EAM (force field) run on W3Ag (Pm-3m) finished: mean atomic volume = 17.6 A^3/atom